DFT results

hexagonal lithium zinc antimonide (P63mc), at 300 K by r2SCAN meta-GGA => lattice thermal conductivity 2.1 W/(m K), isotopically pure lattice thermal conductivity 2.1 W/(m K), lattice thermal conductivity in 100 nm grains 1.7 W/(m K), lattice thermal diffusivity 1.1 mm²/s, isochoric heat capacity 1.95 MJ/(m³ K), heat capacity weighted anharmonic linewidth percent of frequency 6.2
Al5 Co2 (P63/mmc), at 300 K by r2SCAN meta-GGA (remark: metallic, and in good metals electrons carry most of the heat; the lattice part leaves out scattering by electrons, so may be too high) => lattice thermal conductivity 7.6 W/(m K), isotopically pure lattice thermal conductivity 7.6 W/(m K), lattice thermal conductivity in 100 nm grains 5.4 W/(m K), lattice thermal diffusivity 2.8 mm²/s, isochoric heat capacity 2.66 MJ/(m³ K), heat capacity weighted anharmonic linewidth percent of frequency 0.85
Cr1 Li1 Mo2 O8 (P-1), at 300 K by r2SCAN+U => lattice thermal conductivity 1.8 W/(m K), isotopically pure lattice thermal conductivity 1.8 W/(m K), lattice thermal conductivity in 100 nm grains 1.6 W/(m K), lattice thermal diffusivity 0.78 mm²/s, isochoric heat capacity 2.33 MJ/(m³ K), heat capacity weighted anharmonic linewidth percent of frequency 4.5
Cd1 Mg3 O4 (Pmmm), at 600 K by r2SCAN meta-GGA => lattice thermal conductivity (a) 5.4 W/(m K), lattice thermal conductivity (b) 3.8 W/(m K), lattice thermal conductivity (c) 3.1 W/(m K)
As1 B1 Ba3 O3 (P63/mmc), at 300 K by r2SCAN meta-GGA => lattice thermal conductivity 1.6 W/(m K), isotopically pure lattice thermal conductivity 1.7 W/(m K), lattice thermal conductivity in 100 nm grains 1.2 W/(m K), lattice thermal diffusivity 1.1 mm²/s, isochoric heat capacity 1.44 MJ/(m³ K), heat capacity weighted anharmonic linewidth percent of frequency 3.7
Mo4 O3 Zr9 (P63/mmc), at 600 K by r2SCAN meta-GGA (remark: metallic, and in good metals electrons carry most of the heat; the lattice part leaves out scattering by electrons, so may be too high) => lattice thermal conductivity 4.9 W/(m K), isotopically pure lattice thermal conductivity 5.1 W/(m K), lattice thermal conductivity in 100 nm grains 3.5 W/(m K), lattice thermal diffusivity 2.1 mm²/s, isochoric heat capacity 2.34 MJ/(m³ K), heat capacity weighted anharmonic linewidth percent of frequency 1.8
In4 S1 Se3 (P63mc), at 300 K by r2SCAN+rVV10 => lattice thermal conductivity 7.6 W/(m K), isotopically pure lattice thermal conductivity 7.8 W/(m K), lattice thermal conductivity in 100 nm grains 4.2 W/(m K), lattice thermal diffusivity 5.6 mm²/s, isochoric heat capacity 1.37 MJ/(m³ K), heat capacity weighted anharmonic linewidth percent of frequency 0.81
B2 Cr1 Ga1 O6 (R-3), at 600 K by r2SCAN+U => lattice thermal conductivity 11 W/(m K), isotopically pure lattice thermal conductivity 11 W/(m K), lattice thermal conductivity in 100 nm grains 7.8 W/(m K), lattice thermal diffusivity 2.7 mm²/s, isochoric heat capacity 4.01 MJ/(m³ K), heat capacity weighted anharmonic linewidth percent of frequency 1.8
Al1 K2 Na1 O3 (Cmme), at 300 K by r2SCAN meta-GGA => lattice thermal conductivity 3.7 W/(m K), isotopically pure lattice thermal conductivity 3.7 W/(m K), lattice thermal conductivity in 100 nm grains 2.9 W/(m K), lattice thermal diffusivity 1.7 mm²/s, isochoric heat capacity 2.22 MJ/(m³ K), heat capacity weighted anharmonic linewidth percent of frequency 3.2
chalcopyrite AgGaSe2 (I-42d), at 300 K by r2SCAN+rVV10 => lattice thermal conductivity (a) 0.70 W/(m K), lattice thermal conductivity (b) 0.70 W/(m K), lattice thermal conductivity (c) 0.63 W/(m K) [experiment: thermal conductivity = 1.1 W/(m K) (single crystal, in the basal plane), thermal conductivity = 1 W/(m K) (single crystal, along c)]
MgFe3Cr8O16 (P-4m2), at 300 K by r2SCAN+U => lattice thermal conductivity (a) 19 W/(m K), lattice thermal conductivity (b) 19 W/(m K), lattice thermal conductivity (c) 18 W/(m K)
Fe1 S5 Th2 (C2/c), at 600 K by r2SCAN meta-GGA => lattice thermal conductivity 1.1 W/(m K), isotopically pure lattice thermal conductivity 1.1 W/(m K), lattice thermal conductivity in 100 nm grains 0.93 W/(m K), lattice thermal diffusivity 0.58 mm²/s, isochoric heat capacity 1.88 MJ/(m³ K), heat capacity weighted anharmonic linewidth percent of frequency 6.8
Al1 Cs3 Ge2 O7 (C2/c), at 300 K by r2SCAN meta-GGA => lattice thermal conductivity (a) 1.0 W/(m K), lattice thermal conductivity (b) 0.56 W/(m K), lattice thermal conductivity (c) 1.6 W/(m K)
NbRhSn half-Heusler, at 300 K by r2SCAN meta-GGA => lattice thermal conductivity 18 W/(m K), isotopically pure lattice thermal conductivity 18 W/(m K), lattice thermal conductivity in 100 nm grains 9.5 W/(m K), lattice thermal diffusivity 9.0 mm²/s, isochoric heat capacity 1.99 MJ/(m³ K), heat capacity weighted anharmonic linewidth percent of frequency 0.47
Ru3 Sn2 Ta2 (R3m), at 600 K by r2SCAN meta-GGA => lattice thermal conductivity (a) 5.2 W/(m K), lattice thermal conductivity (b) 5.2 W/(m K), lattice thermal conductivity (c) 5.1 W/(m K)
As4 Cd1 In4 Se1 (R3m), at 300 K by r2SCAN+rVV10 => lattice thermal conductivity 9.7 W/(m K), isotopically pure lattice thermal conductivity 9.8 W/(m K), lattice thermal conductivity in 100 nm grains 4.1 W/(m K), lattice thermal diffusivity 6.9 mm²/s, isochoric heat capacity 1.40 MJ/(m³ K), heat capacity weighted anharmonic linewidth percent of frequency 1.4
Fe2 Ni1 O8 P2 (P21/c), at 600 K by r2SCAN+U => lattice thermal conductivity (a) 2.9 W/(m K), lattice thermal conductivity (b) 3.8 W/(m K), lattice thermal conductivity (c) 2.8 W/(m K)
As4 Ca3 Si2 (C2/c), at 600 K by r2SCAN meta-GGA => lattice thermal conductivity 2.3 W/(m K), isotopically pure lattice thermal conductivity 2.3 W/(m K), lattice thermal conductivity in 100 nm grains 1.7 W/(m K), lattice thermal diffusivity 1.3 mm²/s, isochoric heat capacity 1.68 MJ/(m³ K), heat capacity weighted anharmonic linewidth percent of frequency 2.3
Cr3 Fe1 O8 Zn2 (R-3m), at 300 K by r2SCAN+U => lattice thermal conductivity 34 W/(m K), isotopically pure lattice thermal conductivity 34 W/(m K), lattice thermal conductivity in 100 nm grains 13 W/(m K), lattice thermal diffusivity 11 mm²/s, isochoric heat capacity 2.94 MJ/(m³ K), heat capacity weighted anharmonic linewidth percent of frequency 0.78
Al2 Ca4 O11 Si2 (C2), at 300 K by r2SCAN meta-GGA => lattice thermal conductivity 3.5 W/(m K), isotopically pure lattice thermal conductivity 3.5 W/(m K), lattice thermal conductivity in 100 nm grains 3.0 W/(m K), lattice thermal diffusivity 1.3 mm²/s, isochoric heat capacity 2.73 MJ/(m³ K), heat capacity weighted anharmonic linewidth percent of frequency 2.9
Co1 P3 Si3 (P21), at 600 K by r2SCAN meta-GGA => lattice thermal conductivity 14 W/(m K), isotopically pure lattice thermal conductivity 14 W/(m K), lattice thermal conductivity in 100 nm grains 8.2 W/(m K), lattice thermal diffusivity 5.6 mm²/s, isochoric heat capacity 2.55 MJ/(m³ K), heat capacity weighted anharmonic linewidth percent of frequency 0.64
Ag1 In5 Se8 (P-42m), at 300 K by r2SCAN+rVV10 => lattice thermal conductivity 1.9 W/(m K), isotopically pure lattice thermal conductivity 1.9 W/(m K), lattice thermal conductivity in 100 nm grains 1.3 W/(m K), lattice thermal diffusivity 1.3 mm²/s, isochoric heat capacity 1.41 MJ/(m³ K), heat capacity weighted anharmonic linewidth percent of frequency 1.9
NaLiNb2O4 (P-3m1), at 600 K by r2SCAN meta-GGA => lattice thermal conductivity 8.6 W/(m K), isotopically pure lattice thermal conductivity 8.6 W/(m K), lattice thermal conductivity in 100 nm grains 7.3 W/(m K), lattice thermal diffusivity 2.3 mm²/s, isochoric heat capacity 3.77 MJ/(m³ K), heat capacity weighted anharmonic linewidth percent of frequency 3.9
Ba1 Ca4 Cu2 N4 (P4/ncc), at 600 K by r2SCAN meta-GGA => lattice thermal conductivity (a) 1.8 W/(m K), lattice thermal conductivity (b) 1.8 W/(m K), lattice thermal conductivity (c) 2.6 W/(m K)